[r2SCAN+rVV10] monoclinic CuSn2As3 (Cc, monoclinic), temperature: 300 K: 50% thermal conductivity accumulation frequency at 100 nm grain size = 51 cm-1, 90% thermal conductivity accumulation frequency at 100 nm grain size = 105 cm-1
[r2SCAN meta-GGA] trigonal BaHf(PO4)2 (P-3, trigonal), temperature: 300 K: 50% thermal conductivity accumulation frequency at 100 nm grain size = 72 cm-1, 90% thermal conductivity accumulation frequency at 100 nm grain size = 320 cm-1